Calculated properties

According to HSE06 ΔSCF on r2SCAN+rVV10 geometries, a surface As atom (bonded to H and 3 Ga; 0.3 Å below the adsorbate-free surface's top heavy atom) beside the adsorbed product of the step NH3 → NH2* + H* (NH3 dissociates at a bond to H) on clean (110) surface of GaAs (θ = 0.74 nm⁻²) (remark: its lab check passed, but had no case like this; its calibration, in a metal, may not carry over; the product may have lower forms) has an E$_{B}$(As 3d5/2) (adsorbate-free surface E$_{vac}$ = 0, calibrated to one experimental line) of 46.33 eV.